Task: estimate the DFT (PBE) result for the (010) surface of TaNbSb2 [Imm2] (3.7 Å film).
Answer: surface energy 1.23 J/m²

Q: What does PET-OMat-S (machine-learned potential) give for the TiNbGe₂Si₂(100) surface [C2] (4.3-Å-thick slab)?
A: The surface energy is 1.37 J/m².

Task: estimate the DFT-LDA result for the Cd₂ZnSSe₂(100) surface [I4̄m2] (6.3-Å-thick slab).
Answer: ionization energy 5.74 eV

Q: What does r2SCAN meta-GGA give for YSc₂N₃ [Cmcm]?
A: The formation enthalpy is -2.05 eV per atom.

Q: What does DFT (PBE) give for ordered Ba₀.₅Sr₁.₅OI₂ [Cm] (remark: doubtful)?
A: The mh* (harmonic average over directions) is 1.141 m_0.

Task: estimate the DFT (PBEsol) result for ordered MgSn₀.₅Ge₀.₅O₃ [R3].
Answer: lattice constant a 5.132 Å and unit-cell edge length c 13.86 Å

Task: estimate the r2SCAN meta-GGA result for C substituting for Si (C(Si)) in zinc-blende Si₀.₅Ge₀.₅ (site fraction 1/16).
Answer: lattice constant a 5.485 Å, average distance from the dopant site to its 4 nearest neighbors 2.086 Å and change in average atomic volume -3.168 %

Task: estimate the DFT (PBEsol) result for the rock-salt yttrium nitride(110) surface (5.1-Å-thick slab).
Answer: electron work function 2.85 eV